Calculated properties

rSCAN run on CSi3 (space group P3m1, #156) finished: V/N = 14.7 Å³ per atom
DFT-PBE run on ordered Hf0.5Ti0.5O2 (space group P-4m2, #115) (remark: without LO-TO splitting) finished: highest-frequency Γ mode without LO–TO splitting = 683 cm-1
MACE-MPA-0 (machine-learned potential) run on Mn6SiGeC2 (space group P4/mmm, #123) finished: elastic stiffness c44 = 48.52 GPa
PBE+U run on Mn3LaB4O12 (space group R32, #155) finished: formation energy from the elements = -2.66 eV/atom
DFT-r2SCAN run on MgAlPO5 (space group P21/c), +2.25% shear strain between [010] and [001] finished: theoretical Eg (direct) = 5.948 eV
PBE+U run on Cr3Cu2SbO8 (space group R-3m, #166) finished: formation energy from the elements = -1.84 eV/atom
DFT-PBE run on TiTaNbN3 (space group C2/m) finished: near-Fermi-level density of states (DOS, window half-width ≈ 0.4 eV) = 0.447 states/eV per atom, energy relative to the Imm2 ordering = 1.749 meV/atom
MACE-MPA-0 (machine-learned potential) run on K2SbNbO6 (space group P4/mmm, #123) (remark: without LO-TO splitting) finished: highest-frequency Γ mode without LO–TO splitting = 745 cm-1
DFT-PBE run on AgLi2 (space group P6/mmm, #191) finished: elastic stiffness c13 = 16.33 GPa, elastic stiffness c33 = 99.95 GPa, elastic stiffness c44 = 8.30 GPa, Poisson's ratio from the Hill-averaged bulk and shear moduli = 0.325, aggregate compressional wave velocity VP = 3.563 km/s, polycrystalline transverse sound velocity = 1.815 km/s
optB86b-vdW run on BaAl2PbO6 (space group R32) (remark: doubtful: it includes the strain energy of another functional's geometry) finished: formation energy from the elements = -2.44 eV/atom
DFT-PBE run on PdPtSi2 (space group Pmn2_1, #31) finished: ρ = 9.761 g/cm^3, average distance from each atom to its closest neighbor = 2.446 Å
DFT (LDA) run on MoTaSeTe3, isolated sheet (remark: doubtful) finished: work function φ = 5.29 eV